Compound & Space group & Functional & Result \\
\hline
Mg$_{2}$CoPd$_{5}$B$_{2}$ & #127 & r2SCAN & formation enthalpy -0.35 eV atom⁻¹ \\
Gd$_{2}$Pd$_{4}$PtHg & #47 & r2SCAN & formation enthalpy -0.82 eV atom⁻¹ \\
Cu$_{2}$Ni$_{3}$O$_{8}$ & #166 & r²SCAN+U & computed energy gap 0.00 eV \\
LiCo$_{4}$O$_{8}$ & #216 & r2SCAN & net spin moment 0.23 μ_B/atom \\